Computed values

Cs2NaTiCl6 [Fm-3m], (110) surface, 14.6 Å film
functional: HSE06 hybrid DFT
electron affinity: 3.6 eV

AlNbO4 [C2/c], (010) surface, 10.1 Å film
functional: DFT (PBEsol)
calculated band gap: 2.8 eV